Compound & System & Method & Remark & Defect formation energy at the lowest-energy site, q = +2 [eV] & Defect formation energy at the lowest-energy site, q = 0 [eV] \\
\hline
a-InGaZnO$_{4}$ containing one V_O & 168-atom cell, configuration 1, Fermi energy at the conduction band edge, ½O$_{2}$ reference & DD-PBE0 & a learned potential made the glass; not checked against measurements & 2.89 & 2.35 \\